At the PBEsol level, the (112̄0) surface plane of trigonal PdTeSe (P3m1, No. 156) (9.7 Å slab) shows a mean nearest-neighbour distance of 2.505 angstrom, a distance between the top and bottom atomic planes of the slab of 7.448 angstrom and a shortest interatomic distance d_min of 2.441 angstrom.

According to PET-OMAD-S (machine-learned potential), monoclinic Pd₄Si₃Ge (Pm, No. 6) has a v_t (polycrystal) of 2.645 km s⁻¹ and a Debye temperature (elastic) of 359.5 K.